formula  symmetry  case  method  remark  E_f [eV]
RhPdGa  I4mm  neutral Pd antisite on the Ga site, 27-atom cell, from the pure elements  r2SCAN meta-GGA  -  1.82
Ca3Hf2ZrAs6  C2/m  neutral Hf vacancy, 36-atom cell, from the pure elements  DFT (PBEsol)  -  5.58
CaPbTi2O6  P4mm  neutral Ca antisite on the Ti site (site 2 of 2), 40-atom cell, from the pure elements  BLYP  doubtful: it includes the strain energy of another functional's geometry  6.81
Cd3Zn2S4Te  Imm2  neutral Cd vacancy (site 3 of 3), 30-atom cell, from the pure elements  AM05  doubtful: it includes the strain energy of another functional's geometry  3.58
SnSTe  R3m  neutral Sn antisite on the Te site (3-fold site), 24-atom cell, from the pure elements  PET-OMat-S (machine-learned potential)  -  -0.24
Zn6SeTe5  Pm  neutral Zn vacancy (site 1 of 6), 24-atom cell, from the pure elements  PET-OMAD-S+D3(BJ) (machine-learned potential)  -  2.19
Ga2AlAs3  P2_1  neutral As vacancy (next to 1 Al and 3 Ga), 72-atom cell, from the pure elements  r2SCAN meta-GGA  doubtful  3.83
SrAs2S4  P1  neutral S vacancy (site 3 of 4), 35-atom cell, from the pure elements  vdW-DF-C09  doubtful: it includes the strain energy of another functional's geometry  0.94
Hf3ZrO8  Pmm2  neutral O vacancy (site 3 of 6), 24-atom cell, from the pure elements  DFT-LDA  doubtful: it includes the strain energy of another functional's geometry  6.82
AgCuIn4  Cccm  neutral In-on-Ag antisite, 36-atom cell, from the pure elements  DFT-LDA  doubtful: it includes the strain energy of another functional's geometry  0.48
ZrNbCGe  P-3m1  neutral Nb antisite on the Ge site, 32-atom cell, from the pure elements  DFT (PBEsol)  -  2.76
PbBi2SnO6  R-3  neutral Sn antisite on the Bi site, 40-atom cell, from the pure elements  OFR2  doubtful: the cells may differ in a second way, such as a distortion that only some of them made, so their differences needn't come from the stated change  -0.02
ZrNi2Cu  I4/mmm  neutral Zr antisite on the Ni site, 32-atom cell, from the pure elements  SOGGA  doubtful: it includes the strain energy of another functional's geometry  1.70
Ba6GaSb2  P31m  neutral B interstitial, 27-atom cell, from the pure elements  SevenNet-0 (machine-learned potential)  -  1.13
Cd6SSe2Te3  Cm  neutral Se vacancy (site 2 of 2), 36-atom cell, from the pure elements  MACE-MPA-0 (machine-learned potential)  -  2.49
CrNi14Cu  P4/mmm  neutral Ni vacancy (site 5 of 5), 32-atom cell, from the pure elements  r2SCAN meta-GGA  -  1.63
AgPbBr3  Pm  neutral Pb vacancy, 35-atom cell, from the pure elements  DFT (PBEsol)  doubtful  2.97
YNiB4  I4/mmm  neutral Ni vacancy, 24-atom cell, from the pure elements  MACE-MPA-0 (machine-learned potential)  -  2.19
Mg4Au2Zn  R-3m  neutral Au antisite on the Mg site (11-fold site), 28-atom cell, from the pure elements  SevenNet-l3i5 (machine-learned potential)  -  0.11
Cd2HgSeTe2  P3m1  neutral Hg vacancy (site 1 of 2), 36-atom cell, from the pure elements  DFT-LDA  doubtful: it includes the strain energy of another functional's geometry  2.07
InGa4As5  Cm  neutral As vacancy (site 2 of 5), 30-atom cell, from the pure elements  SevenNet-l3i5 (machine-learned potential)  -  2.62
Ti5Au2Al  I4/mmm  neutral Au vacancy, 32-atom cell, from the pure elements  DFT (PBEsol)  -  2.19
Nb2Ru3Al  P4/mmm  neutral Ru vacancy (8-fold site), 24-atom cell, from the pure elements  TM  doubtful: it includes the strain energy of another functional's geometry  1.62
Ag5Al4  I4/mmm  neutral C interstitial, 27-atom cell, Al-rich  MACE-MPA-0 (machine-learned potential)  -  1.51